{"compound": "Zr2TiNi3PdAs4", "space_group": "Pm", "method": "DFT-r2SCAN", "enthalpy of formation [eV/atom]": -0.83}
{"compound": "Ba2LaPtO6", "space_group": "Fm-3m", "method": "DFT-r2SCAN", "enthalpy of formation [eV/atom]": -2.42}
{"compound": "PrNiO3", "space_group": "R-3c", "method": "r2SCAN+U", "enthalpy of formation [eV/atom]": -2.42}
{"compound": "LaYAg₂", "space_group": "P4/mmm", "method": "DFT-r2SCAN", "enthalpy of formation [eV/atom]": -0.29}
{"compound": "CaCu4Ag8", "space_group": "I4/mmm", "method": "DFT-r2SCAN", "enthalpy of formation [eV/atom]": -0.04}
{"compound": "AgAlP₂S₆", "space_group": "Fdd2", "method": "DFT-r2SCAN", "enthalpy of formation [eV/atom]": -0.53}
{"compound": "V₂Mn₃CoGa₂", "space_group": "R3m", "method": "DFT-r2SCAN", "enthalpy of formation [eV/atom]": -0.24}
{"compound": "C₂₀H₃₉N₅O₇", "space_group": "P1", "method": "r2SCAN+rVV10", "enthalpy of formation [eV/atom]": -0.34}
{"compound": "Rb₃DySc₂Se₆", "space_group": "C2/m", "method": "r2SCAN+rVV10", "enthalpy of formation [eV/atom]": -1.92}
{"compound": "ScNi15Al4", "space_group": "P4/mmm", "method": "DFT-r2SCAN", "enthalpy of formation [eV/atom]": -0.41}
{"compound": "Sc₂AgGa₃", "space_group": "Fmmm", "method": "DFT-r2SCAN", "enthalpy of formation [eV/atom]": -0.55}
{"compound": "FeNi₃B₂", "space_group": "Fmm2", "method": "DFT-r2SCAN", "enthalpy of formation [eV/atom]": -0.23}
{"compound": "Rb₃Mg₂Br₂Cl₅", "space_group": "I4/mmm", "method": "r2SCAN+rVV10", "enthalpy of formation [eV/atom]": -2.20}
{"compound": "TmO(OH)", "space_group": "P21/m", "method": "DFT-r2SCAN", "enthalpy of formation [eV/atom]": -2.95}
{"compound": "NpV2O6", "space_group": "C2/m", "method": "r2SCAN+U", "enthalpy of formation [eV/atom]": -2.89}
{"compound": "CaHfSb", "space_group": "P4/nmm", "method": "r2SCAN+rVV10", "enthalpy of formation [eV/atom]": -0.80}